{"compound": "fluorinated monoclinic ZrO₂(1̄11) surface with 18.0 F atoms per nm²", "system": "recoil ejection of O from the surface, recoil of an O lying 1.89 Å below the topmost atom (3 O-Zr bonds to the surface) at 25° to the outward normal, random open azimuth, 1.33 nm² supercell at 0 K", "method": "r2SCAN molecular dynamics", "remark": "not checked against measurements", "estimated outward translational energy of the desorbed O atom after a recoil of 11.41 eV [eV]": 0.00, "estimated outward translational energy of the desorbed O atom after a recoil of 12.04 eV [eV]": 0.29, "estimated outward translational energy of the desorbed O atom after a recoil of 15.01 eV [eV]": 3.32}
{"compound": "Si₃N₄(101̄0) (β), bare then modified, 2 N ⟶ 3 O at 0.8 nm⁻²", "system": "recoil ejection of O from the surface, momentum imparted along the outward normal to the topmost atom, O, held to the surface by 2 O-Si bonds, 1.32 nm² surface cell at 0 K", "method": "r2SCAN molecular dynamics", "remark": "not checked against measurements", "estimated outward translational energy of the desorbed O atom after a recoil of 9.445 eV [eV]": 0.07, "estimated outward translational energy of the desorbed O atom after a recoil of 9.964 eV [eV]": 0.60, "estimated outward translational energy of the desorbed O atom after a recoil of 12.03 eV [eV]": 2.73}